## a-WO3, reaction W-O + HCl → W-Cl + H-O of one molecule with one W-O bond, single typical site: bond length 1.81 Å, W under attack with 4 O neighbors, departing O with 2 W neighbors and a bond angle of 124°
PBE0-D3(BJ) on r2SCAN+rVV10 geometries results
remark: a learned potential made the glass; its cells are open ones, with large voids; the attacked bond doesn't fully break
calculated gap of the cell at Γ (at the transition state): 4.11 eV
calculated gap of the cell at Γ (in the product): 4.11 eV

## a-As2Se3, reaction As-As + HF → As-F + H-As of one molecule with one As-As bond, one 2.55 Å target bond screened for a low TS, attacked As coordinated by 2 Se and 1 As, leaving As coordinated by 2 Se and 1 As at 101° and 103° to the bond
PBE0-D3(BJ) on r2SCAN+rVV10 geometries results
remark: a learned potential made the glass
calculated gap of the cell at Γ (before the molecule comes): 2.53 eV
calculated gap of the cell at Γ (with the molecule beside it, before it reacts): 2.46 eV
calculated gap of the cell at Γ (in the product): 2.43 eV